Computed values

Formula  Space group  System  Theory  Remark  Result
Nd2CuO4-type La2O4Pd  -  -  r²SCAN  has imaginary modes; without LO-TO splitting  maximum zone-center phonon frequency (no LO-TO splitting) 539 cm⁻¹
stannite-type Ag2S4SnZn  -  -  HSE06 + spin-orbit coupling  -  undoped electrical conductivity over relaxation time along the a axis at 900 K 0.0018 ×10¹⁸ per Ω m s; intrinsic σ/τ along c at 900 K 0.0015 ×10¹⁸ per Ω m s
Mg2CdS3  Fdd2  -  r²SCAN  -  isotropic average of the static dielectric tensor 7.1; average polar phonon energy 44 meV; average phonon energy 28 meV
Ba3AgBiO6  R-3c  -  r²SCAN  -  Ag-projected mean phonon frequency 74 cm⁻¹; Ba-projected mean phonon frequency 103 cm⁻¹; Bi-projected mean phonon frequency 155 cm⁻¹; O-projected mean phonon frequency 322 cm⁻¹
MnRhSiTi  F-43m  -  r²SCAN  -  Froehlich coupling parameter of the electron polaron 0.255; electron-polaron binding energy Eb 13 meV; e⁻ polaron eff. mass 0.66 mₑ; hole polaron coupling constant (Froehlich alpha) 0.207; hole polaron binding energy 10 meV; hole polaron effective mass 0.50 mₑ
Ag2BaS3SnTe  P1  holes  HSE06 + spin-orbit coupling  -  Seebeck coefficient S at T = 600 K and doping concentration 1e+18 cm⁻³ 489 μV K⁻¹; Seebeck coefficient S at T = 600 K and doping concentration 1e+19 cm⁻³ 294 μV K⁻¹; Seebeck coefficient S at T = 600 K and doping concentration 1e+20 cm⁻³ 123 μV K⁻¹
AsBiCu2O6  Pnma  temperature: 300 K  r²SCAN  -  median group velocity of heat-carrying phonons along the direction of highest thermal conductivity 1.5 km s⁻¹; median phonon scattering time for heat-carrying modes in the direction of best heat conduction 5.0 ps
Ba2OP2Zn2  C2/m  -  r²SCAN  -  average on-site IFC (Ba) 73 N/m; average on-site IFC (Zn) 97 N/m; average on-site IFC (P) 112 N/m; average on-site IFC (O) 82 N/m